Computed values

At the r2SCAN meta-GGA level, a (010)-oriented surface of MgAl5 (C2/m) (8.8 Å thick film) shows a work function of 3.67 eV.
At the r²SCAN+D3(BJ) level, a neutral vacancy on the S sublattice (next to 3 V) in MoVS4 (P-6m2) (pure-element reservoirs, 24-atom supercell) (remark: doubtful: it includes the strain energy of another functional's geometry) shows a defect formation energy of 2.22 eV.